Calculated properties

## MgLa2CBi (P4/mmm, No. 123), cadmium on the magnesium site (Cd_Mg), 1 in 6
r2SCAN results
density of states N(E) averaged over approximately EF ± 0.4 eV: 0.422 states/eV per atom

## Sr3Hg2SnGe (C2/c)
PBEsol results
average distance from Sn to its 2 nearest neighbors: 2.878 Å
average distance from Ge to its 2 nearest neighbors: 2.720 Å

## Rh3Sn (Fmmm, No. 69)
MS2 results
density of states N(E) averaged over approximately EF ± 0.4 eV: 0.998 states/eV per atom

## Cs5AuP2 (R-3m, No. 166)
r2SCAN results
volume per atom: 38 Å³ per atom

## Y2Ta3NbGe4 (C222, No. 21)
PBEsol results
remark: doubtful: it relaxed to a cell whose proportions differ from the given one's by over 8%
ΔHf: -0.6 eV per atom

## InAlAsSb (100) (Pmn21, No. 31), 10.8 Å film
LDA results
EA: 4.2 eV

## IrCo2Ni2Al5 (P4mm), (110) surface, 8.2 Å film
MS-B86bl results
vacuum work function: 4.8 eV

## NbW5Mo4 (110) (P4/mmm, No. 123), 8.9 Å film
r2SCAN results
vacuum work function: 4.7 eV

## NbPd4 (I4/m, No. 87), neutral palladium-site vacancy (V_Pd), 40-atom cell
r2SCAN results
mean outward displacement of first-shell atoms from the defect site: -0.041 Å
maximum change in position of a host atom: 0.089 Å

## Mg2CdZnO4 (P-4m2), neutral Zn vacancy, 32-atom cell
TM results
M_tot per cell: 2 Bohr magnetons
maximum spin magnetic moment on a single atom: 0.384 Bohr magnetons

## LaAuZn2Si (C2, No. 5), aluminum on the silicon site (Al_Si), 1 in 5
PBEsol results
density of states N(E) averaged over approximately EF ± 0.4 eV: 0.409 states/eV per atom

## ZrSnS2Se2 (Cm), neutral S interstitial, 24-atom cell
r2SCAN results
maximum change in position of a host atom: 1.696 Å

## ZrAgZn2 (Fm-3m, No. 225)
rev-vdW-DF2 results
density of states N(E) averaged over approximately EF ± 0.2 eV: 0.468 states/eV per atom
average vF: 4.940 10⁵ m/s

## Sc2Se2Te (Immm)
PBEsol results
volume per atom: 26 Å³ per atom

## Ag2MnF5 (C2/c, No. 15), magnesium on the silver site (Mg_Ag), 1 in 8
PBEsol results
remark: doubtful: it relaxed to a cell whose proportions differ from the given one's by over 8%
substitution energy: -5.0 eV

## Cd4HgS4Se (Cm, No. 8), neutral sulfur-site vacancy (V_S) (site 2 of 4), 30-atom cell
LDA results
theoretical maximum bandgap in the neighbourhood of the Fermi energy: 0.595 eV
theoretical gap between the highest occupied and lowest unoccupied levels: 0.595 eV

## wurtz-stannite Li2CdGeO4, mercury on the cadmium site (Hg_Cd), 1 in 4
HSE06 results
theoretical maximum bandgap in the neighbourhood of the Fermi energy: 3.554 eV
theoretical gap between the highest occupied and lowest unoccupied levels: 3.554 eV

## CsPbI2Cl (Pmn21, No. 31)
r2SCAN results
ΔHf: -1.5 eV per atom

## Zr3TaSi2 (110) (Fmm2, No. 42), 9.0 Å film
HSE06 results
vacuum work function: 3.6 eV

## SrRu2O6 (P-31m), Pt substituting for Ru, 1 in 6
HSE06 results
theoretical gap between the highest occupied and lowest unoccupied levels: 0.000 eV

## Rb2Li4Br5Cl (C2, No. 5)
PBEsol results
bulk modulus K: 21 GPa

## tetragonal BiOBr (P4/nmm), neutral Bi vacancy, 24-atom cell, from the pure elements
r2SCAN-L results
remark: doubtful: it includes the strain energy of another functional's geometry
E_f: 6.6 eV

## MgMnNi2N (P4/mmm, No. 123)
SCAN results
density of states N(E) averaged over approximately EF ± 0.4 eV: 0.569 states/eV per atom
degree of spin polarisation around EF: -21.14 %
maximum spin magnetic moment on a single atom: 3.449 Bohr magnetons

## Ga6AlSb7 (P1, No. 1), neutral gallium-site vacancy (V_Ga) (site 4 of 6), 28-atom cell, from the pure elements
HSE06 results
remark: doubtful: it includes the strain energy of another functional's geometry
E_f: 3.0 eV